Calculated properties

Crystal, Case, Method, Remark, Quadrupole coupling C_Q of ¹¹⁵In [MHz], Field-gradient asymmetry η
amorphous InGaZnO4 cooled from the melt at 3 K/ps, "In atom (bonded to 5 O; 3.21 Å from the defect) at interstitial H (charge +1; as a hydroxyl; nearest metals Zn at 2.6 Å, Ga at 2.6 Å, Zn at 2.7 Å, In at 2.8 Å and In at 3.2 Å)", r²SCAN, "such values missed their lab check, which had only other elements; a learned potential made the glass; includes a lasting rearrangement of the glass", 189, 0.69